Q: What does transition-state theory on r2SCAN+rVV10 give for the reaction O-H* + AlMe3 → O-AlMe2* + CH4 (first ligand exchange) on Si₀.₅Ge₀.₅(100), with OH on each dimer's Si and H on its Ge, on alternate sides of the row (1.22 nm² cell) (remark: this method missed its lab check on barriers; one random arrangement of the alloy)?
A: The log10 of the rate constant of crossing the barrier in s⁻¹ (from the adsorbed state, 100 °C) is 6.9, the log10 of the rate constant of crossing the barrier in s⁻¹ (from the adsorbed state, 200 °C) is 8.3, the log10 of the rate constant of crossing the barrier in s⁻¹ (from the adsorbed state, 300 °C) is 9.1 and the log10 of the rate constant of crossing the barrier in s⁻¹ (from the adsorbed state, 400 °C) is 9.8.

Q: What does transition-state theory on r2SCAN+rVV10 give for the reaction N-H* + AlMe3 → N-AlMe2* + CH4 (first ligand exchange) on NH₂/H-terminated GaN(10-10) (one NH₂ per surface Ga, one H per surface N) (0.99 nm² cell) (remark: this method missed its lab check on barriers)?
A: The log10 of the rate constant of crossing the barrier in s⁻¹ (from the adsorbed state, 100 °C) is -1.4, the log10 of the rate constant of crossing the barrier in s⁻¹ (from the adsorbed state, 200 °C) is 1.5, the log10 of the rate constant of crossing the barrier in s⁻¹ (from the adsorbed state, 300 °C) is 3.5 and the log10 of the rate constant of crossing the barrier in s⁻¹ (from the adsorbed state, 400 °C) is 4.8.

Q: What does transition-state theory on HSE06-D3(BJ)//r2SCAN+rVV10 with a ωB97M-V cluster correction give for the etch step (*O)Si(OH)3 + H2O(g) + H2O(g) → *OH + H2O(g) + Si(OH)4(g) (H2O breaking the last Si-O back bond, with a second H2O as the proton's relay; once the site has reacted with 1 H2O) on hydroxylated α-quartz SiO₂(0001) (9.7 geminal silanols/nm²) (1.44 nm² cell) (remark: r2SCAN+rVV10 missed its lab check on barriers; a higher saddle may lie on the way)?
A: The log10 of the rate constant of crossing the barrier in s⁻¹ (from the adsorbed state, 25 °C) is -29.3, the log10 of the rate constant of crossing the barrier in s⁻¹ (from the adsorbed state, 250 °C) is -12.0 and the log10 of the rate constant of crossing the barrier in s⁻¹ (from the adsorbed state, 600 °C) is -2.8.

Q: What does transition-state theory on HSE06-D3(BJ)//r2SCAN+rVV10 give for the etch step (*Ge)2(*GeH)Ge(SH) + HF(g) + H2O(g) → (*Ge)(*GeH)GeF(SH) + *GeH + H2O(g) (HF breaking the Ge-Ge back bond, with H2O as the proton's relay) on germanium (100)-(2×1) whose dimers each hold one SH and one hydrogen, with all SH on the same side of the row (at a site where one Ge atom starts bonded to S at 2.26, Ge at 2.45, Ge at 2.46, Ge at 2.50 Å, 1.28 nm² cell) (remark: r2SCAN+rVV10 missed its lab check on barriers)?
A: The log10 of the rate constant of crossing the barrier in s⁻¹ (from the adsorbed state, 25 °C) is -23.7, the log10 of the rate constant of crossing the barrier in s⁻¹ (from the adsorbed state, 250 °C) is -8.7 and the log10 of the rate constant of crossing the barrier in s⁻¹ (from the adsorbed state, 600 °C) is -0.7.

Q: What does transition-state theory on RPBE//r2SCAN+rVV10 give for the reaction AlMe2(OiPr) → AlMe(OiPr)* + Me* (dissociative adsorption) on bare anatase TiO2(101) (1.16 nm² cell) (remark: r2SCAN+rVV10 missed its lab check on barriers; a lower path may exist)?
A: The log10 of the rate constant of crossing the barrier in s⁻¹ (from the adsorbed state, 100 °C) is 2.4, the log10 of the rate constant of crossing the barrier in s⁻¹ (from the adsorbed state, 200 °C) is 4.8, the log10 of the rate constant of crossing the barrier in s⁻¹ (from the adsorbed state, 300 °C) is 6.3 and the log10 of the rate constant of crossing the barrier in s⁻¹ (from the adsorbed state, 400 °C) is 7.4.

Q: What does transition-state theory on rev-vdW-DF2//r2SCAN+rVV10 give for the reaction Ga(C2H5)3(g) + NH2* → NH(Ga(C2H5)2)* + C2H6(g) (exchange with a surface group; the two bonds swap partners) at a surface In atom on H-precovered InN(0001), reaction site excepted (H on three top atoms in four, a neighbouring In bears H, 1.30 nm² cell) (remark: not checked against measurements; a higher saddle may lie on the way; a lower path may exist; the saddle covers only a later part of the step; the surface rearranged as it relaxed)?
A: The log10 of the rate constant of crossing the barrier in s⁻¹ (from the start of the path, 400 °C) is 1.3, the log10 of the rate constant of crossing the barrier in s⁻¹ (from the start of the path, 550 °C) is 3.5 and the log10 of the rate constant of crossing the barrier in s⁻¹ (from the start of the path, 700 °C) is 5.0.

Task: estimate the transition-state theory on r2SCAN+rVV10 result for the reaction N-H* + ScCp3 → N-Sc(C5H5)2* + CpH (first ligand exchange) on β-Si₃N₄(0001) terminated with 6.0 NH₂ and 6.0 NH groups per nm² (1.50 nm² cell) (remark: this method missed its lab check on barriers).
Answer: log10 of the rate constant of crossing the barrier in s⁻¹ (from the adsorbed state, 100 °C) -6.2, log10 of the rate constant of crossing the barrier in s⁻¹ (from the adsorbed state, 200 °C) -2.2, log10 of the rate constant of crossing the barrier in s⁻¹ (from the adsorbed state, 300 °C) 0.4 and log10 of the rate constant of crossing the barrier in s⁻¹ (from the adsorbed state, 400 °C) 2.3

Task: estimate the transition-state theory on r2SCAN+rVV10 result for the ligand transfer F* + AlCl(CH3)2 → CH3* + AlFCl(CH3), which hands CH3 to a top La atom (originally bonded to 9 F; already with 1 CH3 in place of as many F) on LaF3(0001) (1.33 nm² cell) (remark: this method missed its lab check on barriers; a higher saddle may lie on the way; a lower path may exist; the products lie above the transition state).
Answer: log10 of the rate constant of crossing the barrier in s⁻¹ (from the adsorbed state, 150 °C) -12.4, log10 of the rate constant of crossing the barrier in s⁻¹ (from the adsorbed state, 250 °C) -7.7 and log10 of the rate constant of crossing the barrier in s⁻¹ (from the adsorbed state, 350 °C) -4.4

Q: What does transition-state theory on r2SCAN+rVV10 give for the reaction O-H* + (O)2Zr(NMe2)2* → (O)3Zr(NMe2)* + HNMe2 (later ligand exchange; following O-H* + Zr(NMe2)4 → O-Zr(NMe2)3* + HNMe2 and then O-H* + O-Zr(NMe2)3* → (O)2Zr(NMe2)2* + HNMe2; the grafted Zr is bonded to three O of the surface) on hydroxylated monoclinic HfO₂ (001) with a bridging OH density of 7.6 nm⁻² (1.06 nm² cell) (remark: this method missed its lab check on barriers; may be largely strain)?
A: The log10 of the rate constant of crossing the barrier in s⁻¹ (100 °C) is 4.0, the log10 of the rate constant of crossing the barrier in s⁻¹ (200 °C) is 6.1, the log10 of the rate constant of crossing the barrier in s⁻¹ (300 °C) is 7.4 and the log10 of the rate constant of crossing the barrier in s⁻¹ (400 °C) is 8.4.

Q: What does transition-state theory on r2SCAN+rVV10 give for the reaction O-ZnMe* + H2O → O-Zn(OH)* + CH4 (co-reactant's ligand exchange; following O-H* + ZnMe2 → O-ZnMe* + CH4; the grafted Zn is bonded to one O and two OH of the surface) on hydroxylated β-Ga₂O₃(010) surface (5.8 terminal OH nm⁻², 5.8 bridging OH nm⁻²) (1.37 nm² cell) (remark: this method missed its lab check on barriers)?
A: The log10 of the rate constant of crossing the barrier in s⁻¹ (from the adsorbed state, 300 °C) is 4.0 and the log10 of the rate constant of crossing the barrier in s⁻¹ (from the adsorbed state, 400 °C) is 5.3.

Task: estimate the transition-state theory on rev-vdW-DF2//r2SCAN+rVV10 result for the reaction F* + H* → HF(g) (recombinative desorption) at facing atoms of two dimer rows (Ge-F and Sn-H) on clean Ge(001)-(2×1) apart from the reaction site (2.56 nm² cell) (remark: r2SCAN+rVV10 missed its lab check on barriers).
Answer: log10 of the rate constant of crossing the barrier in s⁻¹ (300 °C) 3.5, log10 of the rate constant of crossing the barrier in s⁻¹ (400 °C) 4.9 and log10 of the rate constant of crossing the barrier in s⁻¹ (500 °C) 6.0

Q: What does transition-state theory on ωB97M-V//r2SCAN+rVV10 give for the reaction O-InMe2* + O3 → O-InMe(OOOMe)* (oxidant's insertion; following O-H* + InMe3 → O-InMe2* + CH4; the grafted In is bonded to one O and one OH of the surface) on hydroxylated bixbyite In2O3(111), with 3.4 bridging OH per nm² (1.78 nm² cell) (remark: not checked against measurements; a barrierless path may exist; one determinant describes ozone poorly; the saddle may be that of another motion; the surface has already gained unpaired spins)?
A: The log10 of the rate constant of crossing the barrier in s⁻¹ (from the adsorbed state, 100 °C) is 10.7, the log10 of the rate constant of crossing the barrier in s⁻¹ (from the adsorbed state, 200 °C) is 11.1, the log10 of the rate constant of crossing the barrier in s⁻¹ (from the adsorbed state, 300 °C) is 11.4 and the log10 of the rate constant of crossing the barrier in s⁻¹ (from the adsorbed state, 400 °C) is 11.5.

Task: estimate the transition-state theory on r2SCAN+rVV10 result for the reaction AlMe3 → AlMe2* + Me* (dissociative adsorption) on unpassivated GaAs(110) surface (1.35 nm² cell) (remark: this method missed its lab check on barriers).
Answer: log10 of the rate constant of crossing the barrier in s⁻¹ (from the adsorbed state, 100 °C) 9.5, log10 of the rate constant of crossing the barrier in s⁻¹ (from the adsorbed state, 200 °C) 10.2, log10 of the rate constant of crossing the barrier in s⁻¹ (from the adsorbed state, 300 °C) 10.7 and log10 of the rate constant of crossing the barrier in s⁻¹ (from the adsorbed state, 400 °C) 11.0

Q: What does transition-state theory on RPBE//r2SCAN+rVV10 give for the reaction O-H* + InCl3 → O-InCl2* + HCl (first ligand exchange) on amorphous InGaZnO₄ with a surface OH density of 6.9 nm⁻² (1.16 nm² cell) (remark: r2SCAN+rVV10 missed its lab check on barriers; a lower path may exist; a more strongly bound state lies off this path; one patch of a glass that a learned potential made; the gas binds more strongly elsewhere, from where a barrier would be higher)?
A: The log10 of the rate constant of crossing the barrier in s⁻¹ (from the adsorbed state, 100 °C) is 0.6, the log10 of the rate constant of crossing the barrier in s⁻¹ (from the adsorbed state, 200 °C) is 3.4, the log10 of the rate constant of crossing the barrier in s⁻¹ (from the adsorbed state, 300 °C) is 5.3 and the log10 of the rate constant of crossing the barrier in s⁻¹ (from the adsorbed state, 400 °C) is 6.6.

Q: What does transition-state theory on RPBE//r2SCAN+rVV10 give for the reaction O-H* + O-SiH(NMe2)2* → (O)2SiH(NMe2)* + HNMe2 (later ligand exchange; following O-H* + SiH(NMe2)3 → O-SiH(NMe2)2* + HNMe2; the grafted Si is bonded to one O of the surface) on hydroxylated α-Al2O3(0001), with 15.3 bridging OH per nm² (1.37 nm² cell) (remark: r2SCAN+rVV10 missed its lab check on barriers; a higher saddle may lie on the way; a lower path may exist)?
A: The log10 of the rate constant of crossing the barrier in s⁻¹ (100 °C) is 0.5, the log10 of the rate constant of crossing the barrier in s⁻¹ (200 °C) is 3.0, the log10 of the rate constant of crossing the barrier in s⁻¹ (300 °C) is 4.6 and the log10 of the rate constant of crossing the barrier in s⁻¹ (400 °C) is 5.7.

Task: estimate the transition-state theory on HSE06-D3(BJ)//r2SCAN+rVV10 result for the reaction CH3* → CH2* + H* (decomposition of an adsorbed fragment; the group's H moves to a surface Ga atom that is two bonds from its site, and its C atom bonds to a surface Sb atom that is bonded to its site) at two bonded surface atoms (Ga-CH3 and Sb-H) on otherwise adsorbate-free GaSb(110) surface (1.58 nm² cell) (remark: r2SCAN+rVV10 missed its lab check on barriers; a structure isn't fully relaxed).
Answer: log10 of the rate constant of crossing the barrier in s⁻¹ (400 °C) -11.3, log10 of the rate constant of crossing the barrier in s⁻¹ (550 °C) -6.8 and log10 of the rate constant of crossing the barrier in s⁻¹ (700 °C) -3.8